DFT results

| Crystal | Space group | Method | Result |
|---|---|---|---|
| La2GaGe | #38 | r²SCAN | plasma frequency 2.66 eV; rms Fermi velocity 4.12 ×10⁵ m/s; resistivity times mean free path 31.4 ×10⁻¹⁶ Ω m²; lowest plasma frequency 1.78 eV; highest plasma frequency 3.70 eV; resistivity times mean free path along best axis 16.8 ×10⁻¹⁶ Ω m² |
| La2Ag3Al | Fmmm | r²SCAN | plasma frequency 3.39 eV; rms Fermi velocity 3.67 ×10⁵ m/s; resistivity times mean free path 17.0 ×10⁻¹⁶ Ω m²; lowest plasma frequency 3.19 eV; highest plasma frequency 3.50 eV; resistivity times mean free path along best axis 15.2 ×10⁻¹⁶ Ω m² |
| Hf2V4Ga3C3 | #15 | r²SCAN | plasma frequency 2.12 eV; rms Fermi velocity 2.20 ×10⁵ m/s; resistivity times mean free path 27.1 ×10⁻¹⁶ Ω m²; lowest plasma frequency 1.50 eV; highest plasma frequency 2.48 eV; resistivity times mean free path along best axis 21.3 ×10⁻¹⁶ Ω m² |
| Mg2Pd6B | #123 | r²SCAN | plasma frequency 4.37 eV; rms Fermi velocity 5.90 ×10⁵ m/s; resistivity times mean free path 16.7 ×10⁻¹⁶ Ω m²; lowest plasma frequency 3.93 eV; highest plasma frequency 5.13 eV; resistivity times mean free path along best axis 12.2 ×10⁻¹⁶ Ω m² |
| FeNi5Rh4 | #12 | r²SCAN | plasma frequency 4.83 eV; rms Fermi velocity 3.56 ×10⁵ m/s; resistivity times mean free path 9.48 ×10⁻¹⁶ Ω m²; lowest plasma frequency 4.29 eV; highest plasma frequency 5.23 eV; resistivity times mean free path along best axis 8.36 ×10⁻¹⁶ Ω m² |
| Y2ZnGa3 | #25 | r²SCAN | plasma frequency 4.70 eV; rms Fermi velocity 5.86 ×10⁵ m/s; resistivity times mean free path 13.7 ×10⁻¹⁶ Ω m²; lowest plasma frequency 4.04 eV; highest plasma frequency 5.60 eV; resistivity times mean free path along best axis 9.39 ×10⁻¹⁶ Ω m² |
| MgIrCuAl | #216 | r²SCAN | plasma frequency 7.24 eV; rms Fermi velocity 9.33 ×10⁵ m/s; resistivity times mean free path 9.18 ×10⁻¹⁶ Ω m² |
| BaSrCu2P2 | #164 | r²SCAN | plasma frequency 1.29 eV; rms Fermi velocity 3.43 ×10⁵ m/s; resistivity times mean free path 112 ×10⁻¹⁶ Ω m²; lowest plasma frequency 0.66 eV; highest plasma frequency 1.50 eV; resistivity times mean free path along best axis 86.1 ×10⁻¹⁶ Ω m² |
| Sc4PtGa3 | #123 | r²SCAN | plasma frequency 3.43 eV; rms Fermi velocity 4.96 ×10⁵ m/s; resistivity times mean free path 21.8 ×10⁻¹⁶ Ω m²; lowest plasma frequency 2.42 eV; highest plasma frequency 3.84 eV; resistivity times mean free path along best axis 17.9 ×10⁻¹⁶ Ω m² |
| Mg5PdAu2In2 | #127 | r²SCAN | plasma frequency 5.83 eV; rms Fermi velocity 9.45 ×10⁵ m/s; resistivity times mean free path 14.6 ×10⁻¹⁶ Ω m²; lowest plasma frequency 5.81 eV; highest plasma frequency 5.84 eV; resistivity times mean free path along best axis 13.4 ×10⁻¹⁶ Ω m² |
| YInBi2 | #123 | r2SCAN+rVV10 | plasma frequency 6.97 eV; rms Fermi velocity 9.63 ×10⁵ m/s; resistivity times mean free path 10.5 ×10⁻¹⁶ Ω m²; lowest plasma frequency 6.75 eV; highest plasma frequency 7.08 eV; resistivity times mean free path along best axis 10.3 ×10⁻¹⁶ Ω m² |
| YHf2Co2 | #139 | r²SCAN | plasma frequency 3.57 eV; rms Fermi velocity 4.07 ×10⁵ m/s; resistivity times mean free path 16.5 ×10⁻¹⁶ Ω m²; lowest plasma frequency 3.49 eV; highest plasma frequency 3.74 eV; resistivity times mean free path along best axis 14.3 ×10⁻¹⁶ Ω m² |